HSEsol gives rubidium incorporated on the potassium sublattice in tetragonal perovskite KNbO3 (1 out of 8) a calculated largest gap near E_F of 2.838 eV and a calculated energy separation between the highest filled and lowest empty states of 2.838 eV. DFT-PBEsol predicts that a (110)-oriented ordered Hf0.5Ti0.5C surface [P4/mmm] (d_slab = 11.2 Å) has an average nearest-neighbour interatomic distance of 2.191 angstrom, a distance between the top and bottom atomic planes of the slab of 9.072 angstrom and a smallest interatomic separation of 2.080 angstrom. SCAN predicts that half-Heusler ZrCoBi (remark: doubtful: it includes the strain energy of another functional's geometry) has a formation energy from the elements of -0.51 eV per atom. DFT (LDA) predicts that a (11-20)-oriented In3P2As surface [P3m1] (d_slab = 6.3 Å) has an average nearest-neighbour interatomic distance of 2.528 angstrom, a distance between the top and bottom atomic planes of the slab of 4.817 angstrom and a smallest interatomic separation of 2.494 angstrom. r2SCAN+rVV10 gives a (110)-oriented tetragonal YPO4 surface (d_slab = 12.2 Å) an E_vac − E_CBM of 2.22 eV. DFT-PBEsol predicts that a neutral sulfur antisite on the tellurium site in ordered ZnS0.5Te0.5 [R3m] (28-site supercell, all Δμ = 0 relative to the elemental phases) has an E_f of -0.98 eV. DFT (LDA) predicts that a (0001)-oriented In2S3 surface [R-3c] (d_slab = 11.6 Å) has an E_vac − E_CBM of 6.16 eV. PET-OMat-S (machine-learned potential) gives Y2Sc2AlN5 [R3m] a bulk modulus B_0 of 179 GPa.